Simulation summary

At the rev-vdW-DF2 level, pseudomorphic Ni on Ti(0001) (remark: the same calculation in r2SCAN+rVV10 missed its lab check on wetting; the slab's magnetism may be an artefact) shows an energy per atom to add ML 1, referenced to strain-free bulk metal (negative if wetting) of -0.40 eV, a formation energy per atom of monolayer 2 relative to the unstrained bulk metal of 0.79 eV, a formation energy per atom of monolayer 3 relative to the unstrained bulk metal of 0.35 eV, a surface energy change Δγ at 1 ML, with the film metal referenced to its bulk of -0.86 J m-2 and an overlayer-to-subsurface energy difference per atom, E_sub − E_surf, for the first ML capped by one substrate layer of 0.25 eV.
At the rev-vdW-DF2 level, a fully strained (unrelaxed in-plane) epitaxial Ni layer on Rh(111) (remark: the same calculation in r2SCAN+rVV10 missed its lab check on wetting) shows an energy per atom to add ML 1, referenced to strain-free bulk metal (negative if wetting) of 0.11 eV, a formation energy per atom of monolayer 2 relative to the unstrained bulk metal of 0.11 eV, a formation energy per atom of monolayer 3 relative to the unstrained bulk metal of 0.18 eV, a surface energy change Δγ at 1 ML, with the film metal referenced to its bulk of 0.28 J m-2 and an overlayer-to-subsurface energy difference per atom, E_sub − E_surf, for the first ML capped by one substrate layer of -0.01 eV.
At the PBEsol level, a fully strained (unrelaxed in-plane) epitaxial Pd layer on Ag(100) (remark: the same calculation in r2SCAN+rVV10 missed its lab check on wetting) shows an energy per atom to add ML 1, referenced to strain-free bulk metal (negative if wetting) of 0.34 eV, a formation energy per atom of monolayer 2 relative to the unstrained bulk metal of 0.07 eV, a formation energy per atom of monolayer 3 relative to the unstrained bulk metal of 0.02 eV, a surface energy change Δγ at 1 ML, with the film metal referenced to its bulk of 0.66 J m-2, an energy released per atom on forming the first monolayer from free gas-phase atoms (positive if exothermic) of 4.10 eV and an overlayer-to-subsurface energy difference per atom, E_sub − E_surf, for the first ML capped by one substrate layer of -0.46 eV.
According to rev-vdW-DF2, pseudomorphic Ni on V(110) (remark: the same calculation in r2SCAN+rVV10 missed its lab check on wetting) has an energy per atom to add ML 1, referenced to strain-free bulk metal (negative if wetting) of -0.47 eV, a formation energy per atom of monolayer 2 relative to the unstrained bulk metal of 0.32 eV, a formation energy per atom of monolayer 3 relative to the unstrained bulk metal of 0.16 eV, a surface energy change Δγ at 1 ML, with the film metal referenced to its bulk of -1.21 J m-2 and an overlayer-to-subsurface energy difference per atom, E_sub − E_surf, for the first ML capped by one substrate layer of 0.45 eV.
At the rev-vdW-DF2 level, a fully strained (unrelaxed in-plane) epitaxial V layer on Nb(110) (remark: the same calculation in r2SCAN+rVV10 missed its lab check on wetting) shows an energy per atom to add ML 1, referenced to strain-free bulk metal (negative if wetting) of 0.37 eV, a formation energy per atom of monolayer 2 relative to the unstrained bulk metal of -0.04 eV, a formation energy per atom of monolayer 3 relative to the unstrained bulk metal of 0.11 eV, a surface energy change Δγ at 1 ML, with the film metal referenced to its bulk of 0.77 J m-2 and an overlayer-to-subsurface energy difference per atom, E_sub − E_surf, for the first ML capped by one substrate layer of -0.25 eV.
At the rev-vdW-DF2 level, a fully strained (unrelaxed in-plane) epitaxial W layer on Ti(0001) (remark: the same calculation in r2SCAN+rVV10 missed its lab check on wetting; the slab's magnetism may be an artefact) shows an energy per atom to add ML 1, referenced to strain-free bulk metal (negative if wetting) of 0.64 eV, a formation energy per atom of monolayer 2 relative to the unstrained bulk metal of 0.31 eV, a formation energy per atom of monolayer 3 relative to the unstrained bulk metal of 0.37 eV, a surface energy change Δγ at 1 ML, with the film metal referenced to its bulk of 1.40 J m-2, an energy released per atom on forming the first monolayer from free gas-phase atoms (positive if exothermic) of 8.09 eV and an overlayer-to-subsurface energy difference per atom, E_sub − E_surf, for the first ML capped by one substrate layer of -0.44 eV.
At the r²SCAN+rVV10 level, pseudomorphic Zn on Al(110) (remark: this method missed its lab check on wetting) shows an energy per atom to add ML 1, referenced to strain-free bulk metal (negative if wetting) of -0.08 eV, a formation energy per atom of monolayer 2 relative to the unstrained bulk metal of 0.14 eV, a surface energy change Δγ at 1 ML, with the film metal referenced to its bulk of -0.12 J m-2, an energy released per atom on forming the first monolayer from free gas-phase atoms (positive if exothermic) of 1.77 eV and an overlayer-to-subsurface energy difference per atom, E_sub − E_surf, for the first ML capped by one substrate layer of 0.15 eV.
According to rev-vdW-DF2, a coherent epitaxial Pd layer on a one-monolayer-thick MoS2 sheet (remark: the same calculation in r2SCAN+rVV10 missed its lab check on wetting) has an energy per atom to add ML 1, referenced to strain-free bulk metal (negative if wetting) of 1.21 eV, a formation energy per atom of monolayer 2 relative to the unstrained bulk metal of 0.37 eV, a formation energy per atom of monolayer 3 relative to the unstrained bulk metal of 0.22 eV, a surface energy change Δγ at 1 ML, with the film metal referenced to its bulk of 2.23 J m-2 and an energy released per atom on forming the first monolayer from free gas-phase atoms (positive if exothermic) of 2.81 eV.
According to RPBE, pseudomorphic Rh on Al(111) (remark: the same calculation in r2SCAN+rVV10 missed its lab check on wetting) has an energy per atom to add ML 1, referenced to strain-free bulk metal (negative if wetting) of -0.60 eV, a formation energy per atom of monolayer 2 relative to the unstrained bulk metal of 0.54 eV, a formation energy per atom of monolayer 3 relative to the unstrained bulk metal of 0.05 eV, a surface energy change Δγ at 1 ML, with the film metal referenced to its bulk of -1.34 J m-2, an energy released per atom on forming the first monolayer from free gas-phase atoms (positive if exothermic) of 5.59 eV and an overlayer-to-subsurface energy difference per atom, E_sub − E_surf, for the first ML capped by one substrate layer of -0.79 eV.
According to r²SCAN+rVV10, a fully strained (unrelaxed in-plane) epitaxial Nb layer on Pt(100) (remark: this method missed its lab check on wetting) has an energy per atom to add ML 1, referenced to strain-free bulk metal (negative if wetting) of -0.48 eV, a surface energy change Δγ at 1 ML, with the film metal referenced to its bulk of -0.99 J m-2 and an energy released per atom on forming the first monolayer from free gas-phase atoms (positive if exothermic) of 7.24 eV.
At the PBEsol level, pseudomorphic Zr on bare TiC(100) (remark: the same calculation in r2SCAN+rVV10 missed its lab check on wetting) shows an energy per atom to add ML 1, referenced to strain-free bulk metal (negative if wetting) of -0.16 eV, a formation energy per atom of monolayer 2 relative to the unstrained bulk metal of -0.07 eV, a formation energy per atom of monolayer 3 relative to the unstrained bulk metal of 0.04 eV, a surface energy change Δγ at 1 ML, with the film metal referenced to its bulk of -0.27 J m-2 and an energy released per atom on forming the first monolayer from free gas-phase atoms (positive if exothermic) of 6.94 eV.
According to rev-vdW-DF2, pseudomorphic Fe on Ag(111) (remark: the same calculation in r2SCAN+rVV10 missed its lab check on wetting) has an energy per atom to add ML 1, referenced to strain-free bulk metal (negative if wetting) of 1.39 eV, a formation energy per atom of monolayer 2 relative to the unstrained bulk metal of 0.02 eV, a formation energy per atom of monolayer 3 relative to the unstrained bulk metal of 0.54 eV, a surface energy change Δγ at 1 ML, with the film metal referenced to its bulk of 3.04 J m-2, an energy released per atom on forming the first monolayer from free gas-phase atoms (positive if exothermic) of 3.65 eV and an overlayer-to-subsurface energy difference per atom, E_sub − E_surf, for the first ML capped by one substrate layer of -0.42 eV.
At the r²SCAN+rVV10 level, a fully strained (unrelaxed in-plane) epitaxial Ag layer on Zr(0001) (remark: this method missed its lab check on wetting; the slab's magnetism may be an artefact) shows an energy per atom to add ML 1, referenced to strain-free bulk metal (negative if wetting) of -0.31 eV, a formation energy per atom of monolayer 2 relative to the unstrained bulk metal of 0.20 eV, a formation energy per atom of monolayer 3 relative to the unstrained bulk metal of 0.23 eV, a surface energy change Δγ at 1 ML, with the film metal referenced to its bulk of -0.56 J m-2, an energy released per atom on forming the first monolayer from free gas-phase atoms (positive if exothermic) of 3.49 eV and an overlayer-to-subsurface energy difference per atom, E_sub − E_surf, for the first ML capped by one substrate layer of 0.76 eV.
At the r²SCAN+rVV10 level, a fully strained (unrelaxed in-plane) epitaxial Au layer on Ti(0001) (remark: this method missed its lab check on wetting; the slab's magnetism may be an artefact) shows an energy per atom to add ML 1, referenced to strain-free bulk metal (negative if wetting) of -0.81 eV, a formation energy per atom of monolayer 2 relative to the unstrained bulk metal of -0.07 eV, a formation energy per atom of monolayer 3 relative to the unstrained bulk metal of 0.10 eV, a surface energy change Δγ at 1 ML, with the film metal referenced to its bulk of -1.74 J m-2, an energy released per atom on forming the first monolayer from free gas-phase atoms (positive if exothermic) of 4.62 eV and an overlayer-to-subsurface energy difference per atom, E_sub − E_surf, for the first ML capped by one substrate layer of 0.60 eV.
According to r²SCAN+rVV10, Ni grown pseudomorphically on clean θ-TaN(0001) with Ta termination (remark: this method missed its lab check on wetting; the slab's magnetism may be an artefact) has an energy per atom to add ML 1, referenced to strain-free bulk metal (negative if wetting) of -0.37 eV, a formation energy per atom of monolayer 2 relative to the unstrained bulk metal of 0.58 eV, a formation energy per atom of monolayer 3 relative to the unstrained bulk metal of 0.62 eV, a surface energy change Δγ at 1 ML, with the film metal referenced to its bulk of -0.79 J m-2 and an energy released per atom on forming the first monolayer from free gas-phase atoms (positive if exothermic) of 5.22 eV.
At the r²SCAN+rVV10 level, pseudomorphic Al on bare θ-TaN(0001), ending in Ta (remark: this method missed its lab check on wetting; the slab's magnetism may be an artefact) shows an energy per atom to add ML 1, referenced to strain-free bulk metal (negative if wetting) of -1.04 eV, a formation energy per atom of monolayer 2 relative to the unstrained bulk metal of -0.12 eV, a formation energy per atom of monolayer 3 relative to the unstrained bulk metal of -0.02 eV, a surface energy change Δγ at 1 ML, with the film metal referenced to its bulk of -2.25 J m-2 and an energy released per atom on forming the first monolayer from free gas-phase atoms (positive if exothermic) of 4.78 eV.
According to r²SCAN+rVV10, pseudomorphic Ti on clean cubic TaN(100) (remark: this method missed its lab check on wetting; depends on the slab's thickness, as the crystal is unstable; a soft, vacancy-free slab, unlike the real crystal; the slab's layers can slide, which moves energies by 0.2 eV) has an energy per atom to add ML 1, referenced to strain-free bulk metal (negative if wetting) of -0.44 eV, a formation energy per atom of monolayer 2 relative to the unstrained bulk metal of -0.18 eV, a surface energy change Δγ at 1 ML, with the film metal referenced to its bulk of -0.73 J m-2 and an energy released per atom on forming the first monolayer from free gas-phase atoms (positive if exothermic) of 5.31 eV.
At the PBEsol level, a fully strained (unrelaxed in-plane) epitaxial Fe layer on Ir(110) (remark: the same calculation in r2SCAN+rVV10 missed its lab check on wetting) shows an energy per atom to add ML 1, referenced to strain-free bulk metal (negative if wetting) of -0.50 eV, a formation energy per atom of monolayer 2 relative to the unstrained bulk metal of 0.39 eV, a formation energy per atom of monolayer 3 relative to the unstrained bulk metal of 0.01 eV, a surface energy change Δγ at 1 ML, with the film metal referenced to its bulk of -0.77 J m-2, an energy released per atom on forming the first monolayer from free gas-phase atoms (positive if exothermic) of 6.15 eV and an overlayer-to-subsurface energy difference per atom, E_sub − E_surf, for the first ML capped by one substrate layer of 0.48 eV.
According to r²SCAN+rVV10, a fully strained (unrelaxed in-plane) epitaxial Rh layer on Cu(100) (remark: this method missed its lab check on wetting; a stack has a lower form in a 2×2 cell) has an energy per atom to add ML 1, referenced to strain-free bulk metal (negative if wetting) of 0.45 eV, a formation energy per atom of monolayer 2 relative to the unstrained bulk metal of 0.31 eV, a surface energy change Δγ at 1 ML, with the film metal referenced to its bulk of 1.13 J m-2, an energy released per atom on forming the first monolayer from free gas-phase atoms (positive if exothermic) of 5.34 eV and an overlayer-to-subsurface energy difference per atom, E_sub − E_surf, for the first ML capped by one substrate layer of -0.12 eV.
At the r²SCAN+rVV10 level, pseudomorphic Rh on W(100) (remark: this method missed its lab check on wetting; the slab's magnetism may be an artefact) shows an energy per atom to add ML 1, referenced to strain-free bulk metal (negative if wetting) of -1.33 eV, a formation energy per atom of monolayer 2 relative to the unstrained bulk metal of 0.35 eV, a formation energy per atom of monolayer 3 relative to the unstrained bulk metal of 0.26 eV, a surface energy change Δγ at 1 ML, with the film metal referenced to its bulk of -2.13 J m-2, an energy released per atom on forming the first monolayer from free gas-phase atoms (positive if exothermic) of 7.12 eV and an overlayer-to-subsurface energy difference per atom, E_sub − E_surf, for the first ML capped by one substrate layer of 1.88 eV.
At the rev-vdW-DF2 level, a fully strained (unrelaxed in-plane) epitaxial Ir layer on V(110) (remark: the same calculation in r2SCAN+rVV10 missed its lab check on wetting) shows an energy per atom to add ML 1, referenced to strain-free bulk metal (negative if wetting) of -0.58 eV, a formation energy per atom of monolayer 2 relative to the unstrained bulk metal of 0.64 eV, a formation energy per atom of monolayer 3 relative to the unstrained bulk metal of 0.45 eV, a surface energy change Δγ at 1 ML, with the film metal referenced to its bulk of -1.47 J m-2, an energy released per atom on forming the first monolayer from free gas-phase atoms (positive if exothermic) of 8.29 eV and an overlayer-to-subsurface energy difference per atom, E_sub − E_surf, for the first ML capped by one substrate layer of 0.38 eV.
At the RPBE level, pseudomorphic Re on Ir(111) (remark: the same calculation in r2SCAN+rVV10 missed its lab check on wetting) shows an energy per atom to add ML 1, referenced to strain-free bulk metal (negative if wetting) of 0.14 eV, a formation energy per atom of monolayer 2 relative to the unstrained bulk metal of -0.19 eV, a formation energy per atom of monolayer 3 relative to the unstrained bulk metal of -0.04 eV, a surface energy change Δγ at 1 ML, with the film metal referenced to its bulk of 0.34 J m-2, an energy released per atom on forming the first monolayer from free gas-phase atoms (positive if exothermic) of 6.90 eV and an overlayer-to-subsurface energy difference per atom, E_sub − E_surf, for the first ML capped by one substrate layer of -0.77 eV.
At the PBEsol level, pseudomorphic Al/MgO(100) with a clean substrate surface (remark: the same calculation in r2SCAN+rVV10 missed its lab check on wetting) shows an energy per atom to add ML 1, referenced to strain-free bulk metal (negative if wetting) of 0.86 eV, a formation energy per atom of monolayer 2 relative to the unstrained bulk metal of 0.12 eV, a formation energy per atom of monolayer 3 relative to the unstrained bulk metal of 0.06 eV, a surface energy change Δγ at 1 ML, with the film metal referenced to its bulk of 1.57 J m-2 and an energy released per atom on forming the first monolayer from free gas-phase atoms (positive if exothermic) of 2.94 eV.
At the r²SCAN+rVV10 level, pseudomorphic Zr on Ti(0001) (remark: this method missed its lab check on wetting; the slab's magnetism may be an artefact) shows an energy per atom to add ML 1, referenced to strain-free bulk metal (negative if wetting) of 0.17 eV, a formation energy per atom of monolayer 2 relative to the unstrained bulk metal of 0.19 eV, a formation energy per atom of monolayer 3 relative to the unstrained bulk metal of 0.17 eV, a surface energy change Δγ at 1 ML, with the film metal referenced to its bulk of 0.37 J m-2, an energy released per atom on forming the first monolayer from free gas-phase atoms (positive if exothermic) of 5.79 eV and an overlayer-to-subsurface energy difference per atom, E_sub − E_surf, for the first ML capped by one substrate layer of 0.21 eV.
At the rev-vdW-DF2 level, a fully strained (unrelaxed in-plane) epitaxial Al layer on Ta(100) (remark: the same calculation in r2SCAN+rVV10 missed its lab check on wetting) shows an energy per atom to add ML 1, referenced to strain-free bulk metal (negative if wetting) of -1.23 eV, a formation energy per atom of monolayer 2 relative to the unstrained bulk metal of 0.18 eV, a formation energy per atom of monolayer 3 relative to the unstrained bulk metal of -0.13 eV, a surface energy change Δγ at 1 ML, with the film metal referenced to its bulk of -1.81 J m-2, an energy released per atom on forming the first monolayer from free gas-phase atoms (positive if exothermic) of 4.57 eV and an overlayer-to-subsurface energy difference per atom, E_sub − E_surf, for the first ML capped by one substrate layer of 1.41 eV.
According to r²SCAN+rVV10, pseudomorphic Pd on bare TaC(100) (remark: this method missed its lab check on wetting; this method wrongly makes the bulk metal magnetic) has an energy per atom to add ML 1, referenced to strain-free bulk metal (negative if wetting) of 0.28 eV, a formation energy per atom of monolayer 2 relative to the unstrained bulk metal of 0.09 eV, a formation energy per atom of monolayer 3 relative to the unstrained bulk metal of 0.07 eV and a surface energy change Δγ at 1 ML, with the film metal referenced to its bulk of 0.45 J m-2.
At the rev-vdW-DF2 level, a fully strained (unrelaxed in-plane) epitaxial Ru layer on Ag(111) (remark: the same calculation in r2SCAN+rVV10 missed its lab check on wetting) shows an energy per atom to add ML 1, referenced to strain-free bulk metal (negative if wetting) of 1.89 eV, a formation energy per atom of monolayer 2 relative to the unstrained bulk metal of -0.24 eV, a formation energy per atom of monolayer 3 relative to the unstrained bulk metal of 0.23 eV, a surface energy change Δγ at 1 ML, with the film metal referenced to its bulk of 4.15 J m-2, an energy released per atom on forming the first monolayer from free gas-phase atoms (positive if exothermic) of 5.27 eV and an overlayer-to-subsurface energy difference per atom, E_sub − E_surf, for the first ML capped by one substrate layer of -0.47 eV.
At the rev-vdW-DF2 level, a fully strained (unrelaxed in-plane) epitaxial Ni layer on Al(110) (remark: the same calculation in r2SCAN+rVV10 missed its lab check on wetting; includes a change of the substrate itself; a form with a torn or sheared substrate is lower) shows an energy per atom to add ML 1, referenced to strain-free bulk metal (negative if wetting) of -0.51 eV, a formation energy per atom of monolayer 2 relative to the unstrained bulk metal of 0.75 eV, a surface energy change Δγ at 1 ML, with the film metal referenced to its bulk of -0.71 J m-2 and an overlayer-to-subsurface energy difference per atom, E_sub − E_surf, for the first ML capped by one substrate layer of -0.13 eV.
At the RPBE level, a fully strained (unrelaxed in-plane) epitaxial W layer on Pt(111) (remark: the same calculation in r2SCAN+rVV10 missed its lab check on wetting) shows an energy per atom to add ML 1, referenced to strain-free bulk metal (negative if wetting) of 0.49 eV, a formation energy per atom of monolayer 2 relative to the unstrained bulk metal of 0.28 eV, a formation energy per atom of monolayer 3 relative to the unstrained bulk metal of 0.35 eV, a surface energy change Δγ at 1 ML, with the film metal referenced to its bulk of 1.13 J m-2, an energy released per atom on forming the first monolayer from free gas-phase atoms (positive if exothermic) of 7.17 eV and an overlayer-to-subsurface energy difference per atom, E_sub − E_surf, for the first ML capped by one substrate layer of -1.15 eV.
According to rev-vdW-DF2, pseudomorphic Re on clean cubic TaN(100) (remark: the same calculation in r2SCAN+rVV10 missed its lab check on wetting; depends on the slab's thickness, as the crystal is unstable; includes a change of the substrate itself; a soft, vacancy-free slab, unlike the real crystal; the slab's layers can slide, which moves energies by 0.2 eV) has an energy per atom to add ML 1, referenced to strain-free bulk metal (negative if wetting) of 1.80 eV, a surface energy change Δγ at 1 ML, with the film metal referenced to its bulk of 3.00 J m-2 and an energy released per atom on forming the first monolayer from free gas-phase atoms (positive if exothermic) of 6.28 eV.
According to RPBE, pseudomorphic Cu on fcc Co(110) (remark: the same calculation in r2SCAN+rVV10 missed its lab check on wetting) has an energy per atom to add ML 1, referenced to strain-free bulk metal (negative if wetting) of -0.17 eV, a formation energy per atom of monolayer 2 relative to the unstrained bulk metal of -0.03 eV, a formation energy per atom of monolayer 3 relative to the unstrained bulk metal of -0.02 eV, a surface energy change Δγ at 1 ML, with the film metal referenced to its bulk of -0.31 J m-2, an energy released per atom on forming the first monolayer from free gas-phase atoms (positive if exothermic) of 3.21 eV and an overlayer-to-subsurface energy difference per atom, E_sub − E_surf, for the first ML capped by one substrate layer of 0.62 eV.
According to rev-vdW-DF2, pseudomorphic Hf on O-terminated TiN(111) (1 ML O at the next N positions) (remark: the same calculation in r2SCAN+rVV10 missed its lab check on wetting; an idealized termination) has an energy per atom to add ML 1, referenced to strain-free bulk metal (negative if wetting) of 0.59 eV, a formation energy per atom of monolayer 2 relative to the unstrained bulk metal of -0.16 eV, a formation energy per atom of monolayer 3 relative to the unstrained bulk metal of 0.16 eV, a surface energy change Δγ at 1 ML, with the film metal referenced to its bulk of 1.22 J m-2 and an energy released per atom on forming the first monolayer from free gas-phase atoms (positive if exothermic) of 5.89 eV.